Crystal, System, Method, Remark, Result
amorphous 5:1:6 indium-gallium-zinc oxide, "In atom (with a share of the trapped electrons; neighbours O at 2.22, 2.27, 2.31 and 2.62 Å; nearest metal Zn at 2.91 Å; 2.6 Å from the defect) at an O vacancy holding one H (charge -1; as H on metal; the missing O was bonded to 4 In; nearest metals In at 1.7 Å, In at 2.2 Å, In at 2.3 Å, In at 2.6 Å and In at 3.7 Å)", HSE06 on r2SCAN geometries, "such values missed their lab check, which had only other elements; a learned potential made the glass; it may ionize in a larger cell; metals trap two of the electrons, and in HSE06 such forms are almost never as stable as charge +1; the sign means little, as η is near 1", ¹¹⁵In nuclear quadrupole coupling constant (C_Q) 164 MHz; electric-field-gradient (EFG) asymmetry η 0.91
"Sn(NMe2)4 adsorbed on Si0.5Ge0.5(100), with OH on each dimer's Si and H on its Ge, on alternate sides of the row", "coverage 0.82 per nm², reacted: SnC8H26N4 (with H2 from the surface, on Ge)", RPBE-D3//r2SCAN+rVV10, not checked against measurements; one random arrangement of the alloy; other products may be lower, "ΔE_ads, reactive, from the gas phase (exothermic < 0) -2.13 eV"
a-SiO2 slab with 4.1 surface OH per nm², "reaction O-[C5H13O2Si]* + HfCp(NMe2)3 → O-Hf(C5H5)(NMe2)2* + [C5H13O2Si]NMe2 (HfCp(NMe2)3 = (cyclopentadienyl)tris(dimethylamido)hafnium) at a full inhibitor layer of trimethoxy(propyl)silane (bound by Si(nPr)(OMe)3 + H* → SiC5H13O2* + CH4O; 2.8 per nm²), 1.45 nm² periodic slab, gas held at 10 Pa", transition-state theory on HSE06-D3(BJ)//r2SCAN+rVV10, "not checked against measurements; from a constrained structure, not a true saddle; one patch of a glass that a learned potential made; the final products' energy is unknown; the slab has a lower form; with estimated vibrations", "base-10 logarithm of the per-site net rate in s⁻¹ at 150 °C, assuming no competing reactions -53.1; base-10 logarithm of the per-site net rate in s⁻¹ at 250 °C, assuming no competing reactions -44.0; base-10 logarithm of the per-site net rate in s⁻¹ at 350 °C, assuming no competing reactions -37.7"
a-Al2O3 slab with 7.2 surface OH per nm², "reaction C4H10O3P* + H2 → BuPO3H2 + H* at a full inhibitor layer of butylphosphonic acid (bound by BuPO3H2 + OH* → PC4H10O3* + H2O; 5.4 per nm²), supercell area of 1.11 nm²", rev-vdW-DF2//r2SCAN+rVV10, r2SCAN+rVV10 missed its lab check on layers' densities and losses; a higher saddle may lie on the way; one patch of a glass that a learned potential made; the reference surface relaxed to a lower form; the slab has a lower form, barrier height measured from the adsorbed state 1.84 eV; ΔETS (vs. separated reactants) 1.76 eV